monoclinic ZrO$_{2}$($\bar{1}$11) hydroxylated to 4.5 bridging OH/nm², reaction O-H* + Zr(MeCp)2Me(OMe) → O-Zr(MeCp)2Me* + MeOH (first ligand exchange), 1.33 nm² cell
functional: rev-vdW-DF2//r2SCAN+rVV10
remark: not checked against measurements
reaction energy (from the separated reactants to the separated products): -0.73 eV
reaction energy (from the separated reactants to the adsorbed products, before desorption): -0.98 eV
desorption energy of the gaseous product: 0.25 eV

Si0.5Ge0.5(100)-(2×1), with one Cl on each dimer atom, N atom (in C6H16NSi; bonded to 2 C and Si) of reacted SiH3(NiPr2) (split into C6H16ClNSi (with Cl from the slab, with no bond to the surface) and H (on Ge)), coverage 0.82 per nm²
functional: r2SCAN ΔSCF on r2SCAN+rVV10 geometries
remark: its lab check passed, but had no case like this; one random arrangement of the alloy; other products may be lower
core-level N 1s binding energy (from the vacuum level of the adsorbate-free surface, calibrated to one measured line): 403.28 eV

Al(C$_{2}$H$_{5}$)Cl(ads) → Al(C$_{2}$H$_{5}$)(ads) + Cl(ads) on Al/Cu-terminated θ-CuAl$_{2}$(101)
functional: optB88-vdW//rev-vdW-DF2
remark: the same calculation in rev-vdW-DF2 missed its lab check; the surface itself rearranges
activation barrier from the adsorbed reactant: 0.32 eV

one Ar atom on free-standing monolayer h-BN with a 13-atom hole (the three rings about one B) whose 9 rim atoms each carry one H, in its physisorption well
functional: HSE06-D3(BJ) on r2SCAN+rVV10 geometries
calculated gap between the filled and empty levels at Γ (in a periodic sheet of 92 atoms): 5.69 eV

aqueous-phase ligand exchange equilibrium [Ir(H$_{2}$O)$_{6}$]³⁺ + C$_{2}$H$_{3}$N$_{3}$ ⇄ [Ir(C$_{2}$H$_{3}$N$_{3}$)(H$_{2}$O)$_{5}$]³⁺ + H$_{2}$O, ligand, in any protonation state: 1,2,4-triazole
functional: ωB97M-V/SMD//B3LYP-D4 with 12 explicit outer waters plus a DLPNO-CCSD(T) correction found without them
remark: the same calculation in ωB97M-V/SMD missed its lab check; the method's mean absolute error on like measurements is 2.3 log units
log10 of the binding constant at 25 °C: 12.3

C$_{2}$H$_{5}$ adsorbed on the Ir(111) surface with 1.9 preadsorbed Cp ligands per nm², 1.61 nm² cell
functional: rev-vdW-DF2
remark: this method missed its lab check on clean surfaces; the layer has a lower arrangement that the search missed; the clean surface's cell may differ in width
change in adsorption energy from the clean surface (positive if weaker): -0.01 eV

wurtzite AlN, complex of a substitutional boron impurity at the aluminum site and a substitutional boron impurity at the aluminum site, charge +1, spin 1/2, about C1 symmetry, nucleus: Al with 4 N at 1.87 to 1.94 Å, 1.94 Å from the atom with the most spin
functional: r2SCAN on HSE06 geometries
remark: the isotropic part lacks core polarization
isotropic ²⁷Al hyperfine coupling a: -28.1 MHz
axial ²⁷Al hyperfine coupling b (A∥ = a + 2b): 0.62 MHz

β-N$_{4}$Si$_{3}$, complex of a substitutional titanium impurity at the silicon site and a substitutional carbon impurity at the silicon site, charge -3, spin 1/2, about C1 symmetry, nucleus: Ti with 4 N at 1.91 to 2.07 Å, part of the defect and with the most spin
functional: HSE06
remark: transition-metal guests' couplings missed their lab check; much of the isotropic part may be the PAW potential's error; the orbital term is left out, and may be large
isotropic ⁴⁷Ti hyperfine coupling a: 46.6 MHz